Formula, Case, Method, Remark, Bond distance R(Ga–C) [Å], Closest Ga–Pt contact distance to the surface [Å], Longest Ga–Pt(surf) bond length [Å], Δz above the uppermost heavy atom of the adsorbate-free surface [Å]
clean (111) surface of platinum, "Ga atom (in C2H5Ga; bonded to C, and to 3 Pt of the surface) of reacted GaEt3 (split into C2H5Ga (on Pt) and 2 × C2H5 (on Pt)), coverage 0.94 per nm²", r2SCAN+rVV10, other products may be lower, 1.95, 2.44, 2.48, 1.9